Computed values

Task: estimate the Boltzmann equation in the hybrid HSE06 result for LiBaSb (P63/mmc) (temperature: 300).
Answer: average κL at room temperature (HSE06, BTE) 3.36 W/m-K, HSE06-BTE phonon thermal conductivity at room temperature, minimised over all directions 3.04 W/m-K, lattice thermal conductivity anisotropy ratio κ_max/κ_min at room temperature (BTE, HSE06) 1.16, mean relative phonon linewidth at room temperature (BTE, HSE06) 0.83 % and coherence fraction κC/κL at room temperature (HSE06, BTE) 1.36 %

Q: What does PBEsol give for Ti3AlC4 (Pm-3m, cubic)?
A: The electron-phonon-coupling-weighted log-average phonon energy is 41.1 meV, the defect-free London length λL is 50 nm, the coherence length ξ of the defect-free superconductor is 718 nm and the λ × mean-squared phonon energy is 944 meV².

Q: What does r2SCAN give for 6H-perovskite Ba3MgIr2O9 (11-20)?
A: The work function φ is 4.55 eV.

Task: estimate the r2SCAN result for GaTiO3 (P-31m, trigonal).
Answer: density 4.11 g cm⁻³, energy relative to competing phases 36 meV atom⁻¹ and energy of cohesion 5.88 eV/atom

Task: estimate the r2SCAN0 result for Ba3Dy4O9 (R32, rhombohedral).
Answer: ΔEf -3.50 eV/atom

Q: What does r2SCAN+rVV10 give for HAsO2 (Pna21, orthorhombic)?
A: The density is 3.63 g cm⁻³, the energy relative to competing phases is 17 meV atom⁻¹ and the energy of cohesion is 3.97 eV/atom.

Task: estimate the HSE06 result for RbSeO2F (P21/m, monoclinic).
Answer: calculated electronic band gap 4.86 eV

Task: estimate the r2SCANh result for Lu4As2O9 (P1, triclinic).
Answer: volume per atom 15.9 Å3/atom

Q: What does rev-vdW-DF2 give for ZrSn(BO3)2 (R-3)?
A: The net magnetic moment μ is 0.00 Bohr magnetons per atom.

Task: estimate the r2SCAN result for KAsTeO6 (P312, trigonal).
Answer: net magnetic moment μ 0.00 Bohr magnetons per atom

Task: estimate the r2SCAN result for Sc3PtCu2 (01-14) (P-3m1, trigonal).
Answer: work function φ 3.60 eV

Q: What does r2SCAN+D4 give for HfCl (R-3m)?
A: The volume per atom is 22.1 Å3/atom.

Task: estimate the r2SCAN+rVV10 result for In2BiTe (R-3m, rhombohedral).
Answer: density 7.87 g cm⁻³, energy relative to competing phases 49 meV atom⁻¹, energy of cohesion 2.76 eV/atom and N(EF) 0.36 per eV per atom

Q: What does r2SCAN, at 0 K, by one route give for NaMgScWO6 (P21, monoclinic)?
A: The spontaneous polarization is 24.3 μC/cm2.

Q: What does r2SCAN+U give for In2Ti2O7 (Fd-3m)?
A: The density is 5.89 g cm⁻³.

Task: estimate the r2SCAN+U result for Na5Cu3(HAsO4)(AsO4)3 (P1, triclinic).
Answer: strongest IR peak wavenumber 1778 1/cm, integrated intensity of the strongest infrared band 6212 km/mol per formula unit, total IR intensity per unit volume 56.07 km/mol per Å³, strength of the most intense infrared absorption line normalised to the summed strength of all lines 31 % and maximum zone-center phonon frequency without the nonanalytic correction 1778 1/cm

Task: estimate the r2SCAN result for Ho2Ni5B4 (110) (C2/m, monoclinic) (spin polarization neglected).
Answer: surface energy per unit area 1.83 J m⁻²

Task: estimate the r2SCAN result for triclinic Mn4Al11 (01-1).
Answer: surface energy per unit area 1.41 J m⁻²

Task: estimate the r2SCAN result for AgCuZnSnTe4 (I-4, tetragonal).
Answer: r2SCAN electron-phonon coupling constant λ at a doping of 0.1 holes per atom 0.26, ω_log (r2SCAN, 0.1 holes/atom) 7.3 meV, superconducting Tc from an anisotropic r2SCAN calculation at a hole concentration of 0.1 per atom 0.0 K and r2SCAN superconducting transition temperature at a doping of 0.1 holes per atom 0.0 K

Task: estimate the r2SCAN+U result for FeV2O6 (C2/m, monoclinic).
Answer: K0 55 GPa

Task: estimate the r2SCAN+rVV10 result for half-Heusler TiNiSn (F-43m, cubic) (temperature: 300, grain: 1).
Answer: lattice thermal conductivity along the most conductive direction at room temperature (BTE, r2SCAN) 18.59 W/m-K, average lattice thermal conductivity κL at room temperature without isotope scattering (Boltzmann transport equation, r2SCAN) 19.69 W/m-K, four-phonon contribution to the total scattering rate of heat-carrying phonons at room temperature (BTE, r2SCAN) 3.0 %, phonon mean free path at 50% cumulative lattice thermal conductivity at room temperature (BTE, r2SCAN) 106.3 nm, r2SCAN-BTE κl ∥ a at room temperature 18.59 W/m-K and b-axis lattice thermal conductivity at room temperature from the Boltzmann transport equation with r2SCAN 18.59 W/m-K
In experiments on it, the thermal conductivity is 9 W/(m K) (half-Heusler, 298 K, approximate value, without excess Ni).

Q: What does PBEsol, for the best-conducting or the mean polarisation give for ErZn2 (Imma, orthorhombic) (wavelength: 555, thickness: 200) (remark: above a zero of ε1 at 2.25 eV that is too damped to count)?
A: The lowest plasmon energy (best-conducting or mean polarization) is 13.22 eV.

Task: estimate the r2SCAN result for the (100) surface of perovskite YTiO3 (Pnma).
Answer: ionization potential 3.23 eV

Task: estimate the r2SCAN result for ordered Hf0.25Zr0.75O2 (P-1, triclinic).
Answer: net magnetic moment μ 0.00 Bohr magnetons per atom

Task: estimate the r2SCAN result for Zr6RuBi2 (P-62m).
Answer: volume per atom 22.6 Å3/atom

Q: What does HSE06 give for MgP2 (Pna21) (temperature: 300)?
A: The c-axis lattice thermal conductivity at room temperature from the Boltzmann transport equation with HSE06 is 16.08 W/m-K.

Task: estimate the r2SCAN result for CuPt-type In0.5Ga0.5As (11-20).
Answer: surface energy per unit area 0.57 J m⁻²

Task: estimate the Meep, on r2SCAN result for D019 Ti3In (P63/mmc, hexagonal).
Answer: dense-line contrast of the mask 95.1 % and two-pitch best-focus delta of the mask 6.1 nm

Task: estimate the r2SCAN result for WPd12 (Im-3, cubic).
Answer: ΔEf -0.01 eV/atom

Q: What does Boltzmann equation in PET-MAD, on a structure that the potential relaxed and DFT didn't give for ZnGa2Te4 (I-4, tetragonal) (temperature: 300)?
A: The ratio of coherences' conductivity κC to total lattice thermal conductivity at room temperature (Boltzmann equation, machine-learned force field) is 0.70 %, the relative contribution of four-phonon processes to the scattering of heat-carrying modes at room temperature, from the Boltzmann transport equation with a machine-learned potential is 6.8 %, the phonon mean free path at which the normalized cumulative κL reaches 0.5 (BTE with an MLFF, T = 300 K) is 105.9 nm, the κ_lat (a axis, 300 K, MLIP-BTE) is 5.91 W/m-K, the κL along b at room temperature (BTE, MLIP) is 5.91 W/m-K and the MLIP-based BTE lattice thermal conductivity along c at room temperature is 6.83 W/m-K.

Task: estimate the r2SCAN result for Sr4Pd5ZnP6 (Immm, orthorhombic).
Answer: ΔEf -0.95 eV/atom

Q: What does r2SCAN give for LaHg2 (10-12) (P6/mmm, hexagonal) (remark: perhaps lowered by a distortion)?
A: The surface energy per unit area is 0.79 J m⁻².